Simulation summary

According to DFT-HSE06, Pd2Pt2CoNi in P4mm (1 + 1 superlattice) (remark: doubtful: it includes the strain energy of another functional's geometry) has a formation energy of -0.30 eV atom⁻¹. At the PET-OMat-S (machine-learned potential) level, orthorhombic LaMnRh2Y in Pmmm (1:1 superlattice) shows a V/N of 21.2 Å³ per atom. At the DFT-HSE06 level, monoclinic LaLuO3 in P2/m (1:1 superlattice) shows a hole effective mass (harmonic mean over directions) of 1.682 m₀. According to DFT-PBEsol, LaYAu2O4 in P-3m1 (1 + 1 superlattice) has a V/N of 17.6 Å³ per atom. At the LDA+SOC level, tetragonal GaIr2W in P4/mmm shows a N(E) within ~0.4 eV of EF of 0.412 states/eV per atom. At the SG4 level, hexagonal MgSeSnTe in P6_3mc shows a V/N of 30.2 Å³ per atom. At the DFT-PBEsol level, TlInSn2Bi2 in Pm (1 + 1 superlattice) shows a formation energy of 0.02 eV atom⁻¹. At the DFT-r2SCAN level, zircon-type AsGdO4 shows a formation energy of -2.61 eV atom⁻¹. According to MS0, orthorhombic MoNbW6 in Pmmm (1:1 superlattice) has a N(E) within ~0.4 eV of EF of 0.442 states/eV per atom. According to OFR2, tetragonal MnNi6Pt in P4/mmm (1:1 superlattice) has a net magnetization of 0.90 μB/atom. According to DFT-r2SCAN, Ti2CoRhCu2 in Amm2 (1 + 1 superlattice) has a theoretical density of 8.117 g/cc, a nearest-neighbor distance averaged over all atoms of 2.535 Å, a lattice parameter along the a axis of 3.949 Å, a length of lattice vector b of 3.163 Å, a unit cell dimension c of 12.60 Å and a mean Co–neighbor distance (10 nearest neighbors) of 2.616 Å. According to PET-MAD-S 1.6 (machine-learned potential), rhombohedral GeRu2Si in R-3m (4:4 superlattice) has a formation energy of -0.44 eV atom⁻¹.